Calculated properties

Crystal; Space group; Functional; Computed band gap [eV]
cubic MgRu2Sb; Fm-3m; r2SCAN; 0.00
cubic Mn6Ni16As7; Fm-3m; r2SCAN; 0.00
BaSiO3; Pnma; r2SCAN; 4.83
rhombohedral LiTiS2 (lithium titanium disulfide); R3m; LDA; 0.00